First-principles data

adsorbed NO on Si-terminated tetragonal WSi2(112) by optB88-vdW//rev-vdW-DF2 (remark: the same calculation in rev-vdW-DF2 missed its lab check on binding energies; the surface itself rearranges) => Gibbs adsorption energy within the harmonic approximation at 200 °C and 10 Pa -1.43 eV, Gibbs adsorption energy within the harmonic approximation at 300 °C and 10 Pa -1.16 eV, Gibbs adsorption energy within the harmonic approximation at 400 °C and 10 Pa -0.90 eV
adsorbed AlH(CH3)2 on Al/Ni-terminated NiAl(110) by rev-vdW-DF2 (remark: this method missed its lab check on binding energies) => Gibbs adsorption energy within the harmonic approximation at 200 °C and 10 Pa -0.50 eV, Gibbs adsorption energy within the harmonic approximation at 300 °C and 10 Pa -0.25 eV, Gibbs adsorption energy within the harmonic approximation at 400 °C and 10 Pa 0.01 eV
RuCl2(CO)3* on Al-terminated RuAl(100) by RPBE//rev-vdW-DF2 (remark: the same calculation in rev-vdW-DF2 missed its lab check on binding energies; some starts fell apart, so it may be short-lived) => Gibbs adsorption energy within the harmonic approximation at 200 °C and 10 Pa -1.84 eV, Gibbs adsorption energy within the harmonic approximation at 300 °C and 10 Pa -1.55 eV, Gibbs adsorption energy within the harmonic approximation at 400 °C and 10 Pa -1.27 eV
Al(C2H5)Cl2 adsorbed on Al/Sc-terminated Al3Sc(111) by RPBE//rev-vdW-DF2 (remark: the same calculation in rev-vdW-DF2 missed its lab check on binding energies) => Gibbs adsorption energy within the harmonic approximation at 200 °C and 10 Pa 0.59 eV, Gibbs adsorption energy within the harmonic approximation at 300 °C and 10 Pa 0.86 eV, Gibbs adsorption energy within the harmonic approximation at 400 °C and 10 Pa 1.12 eV
c-C(CH2)CHCHCHCH/Ir(211) by optB88-vdW//rev-vdW-DF2 (remark: the same calculation in rev-vdW-DF2 missed its lab check on binding energies) => Gibbs adsorption energy within the harmonic approximation at 200 °C and 10 Pa -2.40 eV, Gibbs adsorption energy within the harmonic approximation at 300 °C and 10 Pa -2.10 eV, Gibbs adsorption energy within the harmonic approximation at 400 °C and 10 Pa -1.81 eV
Mo/N-terminated β-Mo2N(001) with adsorbed H2 by r2SCAN+rVV10//rev-vdW-DF2 (remark: the same calculation in rev-vdW-DF2 missed its lab check on binding energies) => Gibbs adsorption energy within the harmonic approximation at 200 °C and 10 Pa 0.34 eV, Gibbs adsorption energy within the harmonic approximation at 300 °C and 10 Pa 0.54 eV, Gibbs adsorption energy within the harmonic approximation at 400 °C and 10 Pa 0.75 eV
adsorbed CH3CH2CH3 species on the N-terminated (10-11) facet of ε-phase TaN by optB88-vdW//rev-vdW-DF2 (remark: the same calculation in rev-vdW-DF2 missed its lab check on binding energies) => Gibbs adsorption energy within the harmonic approximation at 200 °C and 10 Pa 0.41 eV, Gibbs adsorption energy within the harmonic approximation at 300 °C and 10 Pa 0.64 eV, Gibbs adsorption energy within the harmonic approximation at 400 °C and 10 Pa 0.87 eV
RuCl4 adsorbed on Ru/Si-terminated CsCl-type RuSi(110) by r2SCAN+rVV10//rev-vdW-DF2 (remark: the same calculation in rev-vdW-DF2 missed its lab check on binding energies; may be bound too weakly, as this method favours another spin) => Gibbs adsorption energy within the harmonic approximation at 200 °C and 10 Pa -3.16 eV, Gibbs adsorption energy within the harmonic approximation at 300 °C and 10 Pa -2.87 eV, Gibbs adsorption energy within the harmonic approximation at 400 °C and 10 Pa -2.59 eV